PBEsol+DMFT run on FeCaSb2O6 in R3, rhombohedral finished: maximum dynamically screened moment of a d shell in the paramagnetic state = 3.854 μB, instantaneous d-shell moment (maximum over sites) = 3.875 μB
DFT-PBEsol run on Co4Fe3Ni in P-4m2, at 3 GPa finished: net magnetic moment μ = 1.8 μB/atom
PBEsol0 run on GaIn7Te3Se5 in P3m1, trigonal, under 1.5 GPa pressure finished: calculated Eg (direct) = 1.141 eV
mBEEF run on SnC8Si3 in P3m1, trigonal finished: DOS near EF (about ±0.4 eV) = 0.094 states/eV per atom
PET-OMat-S (machine-learned potential) run on Fe2Li2Sr3O5Se2 in I4/mmm, tetragonal finished: elastic stiffness coefficient c44 = 46.17 GPa, polycrystalline Poisson's ratio ν (Hill average) = 0.256, longitudinal sound velocity vl (polycrystalline) = 5.316 km/s, shear sound speed (polycrystalline) = 3.045 km/s, θD from elastic constants = 400.3 K
DFT-PBEsol run on Al11Cr4 in P-1, triclinic, under uniaxial strain of +2.4% in the [100] direction finished: cell volume per atom = 15 Å^3/atom
PET-OMat-S (machine-learned potential) run on NbTiSb in P4/nmm, tetragonal finished: G_VRH = 68.54 GPa, aggregate Young's modulus Y (VRH) = 175.2 GPa, energy relative to the I4mm phase = 13.03 meV/atom, polycrystalline Poisson's ratio ν (Hill average) = 0.278, longitudinal sound velocity vl (polycrystalline) = 5.380 km/s, shear sound speed (polycrystalline) = 2.983 km/s
rMS-RPBEl run on Sr2TeSe2 in I4/mmm, tetragonal, under 4 GPa pressure finished: cell volume per atom = 29 Å^3/atom
HISS run on InHf3P in Cmcm, orthorhombic, under uniaxial strain of +0.8% in the [010] direction finished: DOS near EF (about ±0.2 eV) = 0.497 states/eV per atom
r2SCAN-L run on Sc4PAsSb2 in P2/m, monoclinic (remark: doubtful: it includes the strain energy of another functional's geometry) finished: E_f = -1.3 eV per atom
r2SCAN+rVV10 run on Ag5Zn3 in P2/m finished: cell volume per atom = 16 Å^3/atom
DFT-r2SCAN run on Ag2CdSiSe2Te2 in Pc finished: cell volume per atom = 28 Å^3/atom
r2SCAN+D3(BJ) run on C10H8As3O6Nb in C2 finished: cell volume per atom = 14 Å^3/atom
DFT-PBEsol run on SnZn2Ni3 in P-3m1, trigonal finished: cell volume per atom = 13 Å^3/atom
DFT (LDA) run on SnIn2F4 in I4/mmm, tetragonal (remark: doubtful: the gap is so narrow that the bands may be inverted) finished: CBM effective mass = 0.25 m₀
LDA (VWN) run on V2Se in P4/nmm, tetragonal, under uniaxial strain of +2.4% in the [001] direction finished: calculated bandgap energy = 0.0 eV
DFT-HSE06 run on Be3Hg2Zn3S8 in P3m1 finished: E_f = -0.7 eV per atom
DFT-PBEsol run on Al2Cu3Rh2Nb in P3m1, trigonal finished: cell volume per atom = 14 Å^3/atom
HSE06+D3 run on krypton in Fm-3m, cubic finished: photon energy at which the absorption coefficient reaches 10 μm⁻¹ = 9.216 eV, R(589 nm) = 2.283 %, optical constant n at 589 nm = 1.356, optical extinction coefficient at a wavelength of 589 nm = 0.000, optical constant n at 193 nm = 1.434, optical extinction coefficient at a wavelength of 193 nm = 0.000; vs lab value: Kr (solid, Fm-3m): refractive index = 1.367 (at 589 nm, 67 K)
DFT-r2SCAN run on Ni3Cr in I4/mmm, tetragonal finished: DOS near EF (about ±0.4 eV) = 1.171 states/eV per atom, spin polarization around the Fermi energy = -9.30 %, maximum site-projected spin moment = 2.503 μB, orbital part of the moment on the most strongly magnetic element = 0.003 μB
r2SCAN+rVV10 run on tetrabromomethane phase II, under 2 GPa pressure finished: CBM effective mass = 1.89 m₀
SCAN run on CuBa2O3 in Immm, orthorhombic, +3.6% (001) biaxial strain, out-of-plane dimension fixed finished: DOS near EF (about ±0.2 eV) = 0.119 states/eV per atom, strain energy = 23.73 meV/atom, direction-averaged in-plane stress σip (positive for tension) = 6.003 GPa
DFT-HSE06 run on BIT in I4/mmm, tetragonal, under 7.5 GPa pressure (remark: doubtful: the result may have an error that comes from the set-up or the analysis) finished: optical transition energy (median) = 7.248 eV
DFT-HSE06 run on silver aluminum ditelluride in Amm2, orthorhombic (remark: doubtful: it includes the strain energy of another functional's geometry) finished: E_f = -0.4 eV per atom